amorphous oxide with a metal composition of In:Ga:Zn = 1:2:1, O atom (bonded to 2 In and 1 Ga; 2.86 Å from the defect) at an O vacancy with two H 2.2 and 4.7 Å away (charge +2; as one H on metal and a hydroxyl; the missing O was bonded to 2 In, 1 Ga and 1 Zn; the metals nearest to the vacant site are Zn at 2.0 Å, Ga at 2.1 Å, In at 2.5 Å, In at 2.9 Å and Ga at 3.2 Å) / r²SCAN (remark: not checked against measurements; a learned potential made the glass; without the cell's charged background, about 0.2 eV higher per unit of positive charge; with the core hole its sign may differ) / initial-state contribution to the O 1s binding energy shift from the average over O atoms in the defect-free film -0.45 eV / defect-induced initial-state shift in the O 1s binding energy of the same atom 0.10 eV
amorphous oxide of In and Zn in the atomic ratio 5:1, O atom (bonded to 4 In; 2.25 Å from the defect) at interstitial H (charge +1; as a hydroxyl; nearest metals Zn at 2.5 Å, In at 2.6 Å, In at 2.7 Å, In at 2.9 Å and In at 3.1 Å) / r²SCAN (remark: not checked against measurements; a learned potential made the glass; without the cell's charged background, about 0.2 eV higher per unit of positive charge; with the core hole its sign may differ) / initial-state contribution to the O 1s binding energy shift from the average over O atoms in the defect-free film -0.02 eV / defect-induced initial-state shift in the O 1s binding energy of the same atom 0.12 eV
amorphous oxide of In and Ga in the atomic ratio 3:1, O atom (bonded to 1 In and 2 Ga; 2.85 Å from the defect) at an O vacancy holding two H (charge +2; as one H on metal and a hydroxyl; the missing O was bonded to 2 In and 2 Ga; nearest metals Ga at 1.8 Å, In at 2.4 Å, Ga at 2.4 Å, In at 2.4 Å and Ga at 3.4 Å) / r²SCAN (remark: not checked against measurements; a learned potential made the glass; without the cell's charged background, about 0.2 eV higher per unit of positive charge; with the core hole its sign may differ) / initial-state contribution to the O 1s binding energy shift from the average over O atoms in the defect-free film -0.09 eV / defect-induced initial-state shift in the O 1s binding energy of the same atom -0.18 eV
amorphous oxide with a metal composition of In:Ga:Zn = 3:1:1, O atom (bonded to 3 In and 1 Ga; 3.11 Å from the defect) at an O vacancy holding two H (charge +2; as one H on metal and a hydroxyl; the missing O was bonded to 4 In; nearest metals In at 2.1 Å, In at 2.5 Å, In at 2.6 Å, In at 3.1 Å and In at 3.7 Å) / r²SCAN (remark: not checked against measurements; a learned potential made the glass; without the cell's charged background, about 0.2 eV higher per unit of positive charge; with the core hole its sign may differ) / initial-state contribution to the O 1s binding energy shift from the average over O atoms in the defect-free film 0.50 eV / defect-induced initial-state shift in the O 1s binding energy of the same atom -0.05 eV
amorphous oxide with a metal composition of In:Ga:Zn = 1:1:2, O atom (bonded to 3 Zn; 3.35 Å from the defect) at interstitial H (charge -1; as H on metal; nearest metals Zn at 1.7 Å, Zn at 1.8 Å, Zn at 2.8 Å, Zn at 3.0 Å and In at 3.0 Å) / r²SCAN (remark: not checked against measurements; a learned potential made the glass; usually not the lowest form at this charge; without the cell's charged background, about 0.2 eV higher per unit of positive charge; with the core hole its sign may differ) / initial-state contribution to the O 1s binding energy shift from the average over O atoms in the defect-free film -0.71 eV / defect-induced initial-state shift in the O 1s binding energy of the same atom 0.01 eV
amorphous oxide with a metal composition of In:Ga:Zn = 2:1:2, O atom (bonded to 1 In, 1 Ga and 2 Zn; 2.95 Å from the defect) at an O vacancy holding two H (charge 0; as two H on metals; the missing O was bonded to 3 In and 1 Zn; nearest metals In at 2.0 Å, Zn at 2.1 Å, In at 2.2 Å, In at 2.3 Å and Zn at 3.6 Å) / r²SCAN (remark: not checked against measurements; a learned potential made the glass; with the core hole its sign may differ) / initial-state contribution to the O 1s binding energy shift from the average over O atoms in the defect-free film 0.31 eV / defect-induced initial-state shift in the O 1s binding energy of the same atom -0.12 eV
non-crystalline InGaZnO4, O atom (bonded to 2 In, 1 Ga and 1 Zn; 3.66 Å from the defect) at an O vacancy holding one H (charge -1; as H on metal; the missing O was bonded to 3 In and 1 Zn; nearest metals In at 2.1 Å, In at 2.1 Å, In at 2.4 Å, Zn at 2.4 Å and Zn at 3.0 Å) / r²SCAN (remark: not checked against measurements; a learned potential made the glass; it may ionize in a larger cell; metals trap two of the electrons, and in HSE06 such forms are almost never as stable as charge +1; without the cell's charged background, about 0.2 eV higher per unit of positive charge; with the core hole its sign may differ) / initial-state contribution to the O 1s binding energy shift from the average over O atoms in the defect-free film 0.10 eV / defect-induced initial-state shift in the O 1s binding energy of the same atom -0.13 eV
amorphous HfO2 on amorphous In3GaZn2O8, model's only O atom bonded to two Hf, one Ga and one In in the amorphous HfO2 in a stack / PBEsol on HSE06 geometries (remark: atoms' shifts narrowly missed their lab check; one small model of the interface) / initial-state O 1s core-level shift relative to the mean line inside amorphous HfO2 0.35 eV
non-crystalline Ga2O3, O atom (bonded to 3 Ga; 3.64 Å from the defect) at interstitial H (charge -1; as H on metal; nearest metals Ga at 1.6 Å, Ga at 2.8 Å, Ga at 2.9 Å, Ga at 3.0 Å and Ga at 3.2 Å) / r²SCAN (remark: not checked against measurements; a learned potential made the glass; usually not the lowest form at this charge; without the cell's charged background, about 0.2 eV higher per unit of positive charge; with the core hole its sign may differ) / initial-state contribution to the O 1s binding energy shift from the average over O atoms in the defect-free film -0.06 eV / defect-induced initial-state shift in the O 1s binding energy of the same atom -0.04 eV
amorphous oxide with a metal composition of In:Ga:Zn = 1:1:4, O atom (bonded to 1 In and 2 Zn; to 1 In and 3 Zn without the defect; 2.67 Å from the defect) at an O vacancy holding one H (charge +1; as H on metal; the missing O was bonded to 1 In and 3 Zn; nearest metals Zn at 1.8 Å, Zn at 1.8 Å, Zn at 2.0 Å, In at 2.4 Å and Ga at 3.6 Å) / r²SCAN (remark: not checked against measurements; a learned potential made the glass; without the cell's charged background, about 0.2 eV higher per unit of positive charge; with the core hole its sign may differ) / initial-state contribution to the O 1s binding energy shift from the average over O atoms in the defect-free film -0.05 eV / defect-induced initial-state shift in the O 1s binding energy of the same atom -0.25 eV
amorphous oxide with a metal composition of In:Ga:Zn = 3:2:1, O atom (bonded to 3 In; 2.34 Å from the defect) at interstitial H (charge -1; as H on metal; nearest metals Ga at 1.7 Å, In at 2.1 Å, In at 2.1 Å, In at 2.9 Å and Ga at 3.2 Å) / r²SCAN (remark: not checked against measurements; a learned potential made the glass; usually not the lowest form at this charge; without the cell's charged background, about 0.2 eV higher per unit of positive charge; with the core hole its sign may differ) / initial-state contribution to the O 1s binding energy shift from the average over O atoms in the defect-free film -0.23 eV / defect-induced initial-state shift in the O 1s binding energy of the same atom -0.28 eV
amorphous oxide of In and Zn in the atomic ratio 1:2, O atom (neighbours Zn at 2.04 Å (which has 4 O), Zn at 2.09 Å (4 O), In at 2.11 Å (5 O), In at 2.15 Å (6 O)), non-defective cell, melt-quench realization 3 / r²SCAN (remark: not checked against measurements; a learned potential made the glass) / initial-state contribution to the O 1s binding energy shift from the average over O atoms in the defect-free film 0.13 eV
amorphous Ga-Zn oxide (Ga:Zn = 5:1), O atom (bonded to 3 Ga; 3.53 Å from the defect) at an O vacancy (charge +2; the missing O was bonded to 3 Ga; nearest metals Ga at 1.9 Å, Ga at 2.2 Å, Ga at 2.3 Å, Ga at 3.0 Å and Ga at 3.5 Å) / r²SCAN (remark: not checked against measurements; a learned potential made the glass; without the cell's charged background, about 0.2 eV higher per unit of positive charge; with the core hole its sign may differ) / initial-state contribution to the O 1s binding energy shift from the average over O atoms in the defect-free film -0.16 eV / defect-induced initial-state shift in the O 1s binding energy of the same atom 0.08 eV
amorphous oxide of Ga and Zn in the atomic ratio 1:1, O atom (bonded to 1 Ga and 2 Zn; 2.90 Å from the defect) at an O vacancy holding one H (charge -1; as H on metal; the missing O was bonded to 2 Ga and 1 Zn; nearest metals Zn at 1.7 Å, Ga at 1.7 Å, Ga at 2.1 Å, Zn at 3.4 Å and Ga at 3.5 Å) / r²SCAN (remark: not checked against measurements; a learned potential made the glass; metals trap two of the electrons; without the cell's charged background, about 0.2 eV higher per unit of positive charge; with the core hole its sign may differ) / initial-state contribution to the O 1s binding energy shift from the average over O atoms in the defect-free film -0.41 eV / defect-induced initial-state shift in the O 1s binding energy of the same atom 0.04 eV
amorphous oxide with a metal composition of In:Ga:Zn = 2:1:3, O atom (bonded to 1 In and 3 Zn; to 1 In, 1 Ga and 2 Zn without the defect; 1.92 Å from the defect) at an O vacancy with two H 3.6 and 3.9 Å away (charge +2; as one H on metal and a hydroxyl; the missing O was bonded to 1 In and 3 Zn; the metals nearest to the vacant site are Zn at 1.7 Å, Zn at 2.2 Å, Zn at 2.2 Å, In at 2.5 Å and Zn at 3.0 Å) / r²SCAN (remark: not checked against measurements; a learned potential made the glass; without the cell's charged background, about 0.2 eV higher per unit of positive charge; with the core hole its sign may differ) / initial-state contribution to the O 1s binding energy shift from the average over O atoms in the defect-free film 0.37 eV / defect-induced initial-state shift in the O 1s binding energy of the same atom 0.90 eV
amorphous oxide with a metal composition of In:Ga:Zn = 5:1:3, O atom (bonded to 3 In and 1 Ga; 3.04 Å from the defect) at an O vacancy holding two H (charge +2; as one H on metal and a hydroxyl; the missing O was bonded to 2 In and 2 Zn; nearest metals In at 1.9 Å, Zn at 2.1 Å, Zn at 2.2 Å, In at 2.6 Å and Zn at 3.7 Å) / r²SCAN (remark: not checked against measurements; a learned potential made the glass; without the cell's charged background, about 0.2 eV higher per unit of positive charge; with the core hole its sign may differ) / initial-state contribution to the O 1s binding energy shift from the average over O atoms in the defect-free film -0.15 eV / defect-induced initial-state shift in the O 1s binding energy of the same atom 0.16 eV